Calculated properties

A thin film exposing the (110) face of MgZnO₂ (about 8 Å thick ({100} on the underlying cubic axes)) was studied in GGA-PBEsol, where its cell parameter a equals 4.237 Å, its lattice parameter b equals 4.245 Å, its mean NN distance equals 2.110 Å and its thickness between the outermost atoms equals 6.491 Å.
Within GGA-PBEsol, a Cd₄SeTe₃(010) slab [Cm] (9.2 Å film) is found to have a valence band maximum below the vacuum level of 5.54 eV.
Within PET-MAD-S 1.6 (machine-learned potential), an In₃PAsSb(010) slab [Cm] (6.5 Å film) is found to have a surface energy per unit area of 0.59 J m⁻².
Within GGA-PBEsol, In₅PAs₂Sb₂ [Cm] is found to have a cell parameter a of 14.58 Å, a lattice parameter b of 4.401 Å and a c lattice constant of 10.76 Å.
Within GGA-PBEsol, a neutral Hg-on-Ga antisite (Hg(Ga)) (site 1 of 2) in defect chalcopyrite mercury gallium selenide (35-atom cell, from the pure elements) is found to have a formation energy of 1.96 eV.
A neutral H interstitial in Cd3Zn2S5 [Cm] (30-atom cell) was studied in r2SCAN+D4, where its calculated maximum bandgap in the neighbourhood of the Fermi energy equals 1.726 eV and its calculated ε(lowest unoccupied) − ε(highest occupied) equals 0.000 eV.
Within WC, a Pb dopant on an Al site (Pb(Al)) in ZnAl [R3̄m] (1 in 16) is found to have a density of electronic states g(E) within roughly 0.4 eV on either side of the Fermi level of 0.318 states/eV per atom.
Cd3SSe2 [I-4m2] was studied in r2SCAN meta-GGA, where its formation energy from the elements equals -0.76 eV per atom.
Within DFT-LDA, Na₂LiGaAs₂ [Cmce] (remark: doubtful: it includes the strain energy of another functional's geometry) is found to have a formation energy from the elements of -0.59 eV per atom.
a Ta₂Nb₂BC(101̄0) slab [P3̄m1] (8.1 Å film) was studied in rev-vdW-DF2 (remark: doubtful: it includes the strain energy of another functional's geometry), where its surface energy per unit area equals 3.45 J m⁻².
Be₃ZnSTe₃ [R3m] was studied in MACE-MPA-0+D3(BJ) (machine-learned potential), where its volume equals 21.4 Å3/atom.
TaNb₂VP₄ [Cm] was studied in SevenNet-l3i5 (machine-learned potential), where its volume equals 15.5 Å3/atom.